Calculated properties

## 4H-SiC in P6<sub>3</sub>mc, hexagonal, complex of a S atom occupying a C lattice site and a vanadium atom occupying a Si lattice site, 4H polytype, charge 0, spin 3/2, on the quasi-cubic site of C and the quasi-cubic site of Si, about Cs symmetry, nucleus: V with 4 C at 2.02 to 2.49 Å and 1 S at 2.30 Å, part of the defect and with the most spin
r2SCAN on HSE06 geometries results
remark: not checked against measurements; the sign means little, as η is near 1
C<sub>Q</sub>(⁵¹V): 7.15 MHz

## sapphire (Al<sub>2</sub>O<sub>3</sub>), vanadium atom occupying an Al lattice site, charge +1, spin 1/2, about C1 symmetry, nucleus: V with 6 O at 1.80 to 2.00 Å, part of the defect and with the most spin
PBEsol on HSE06 geometries results
remark: not checked against measurements
C<sub>Q</sub>(⁵¹V): -7.96 MHz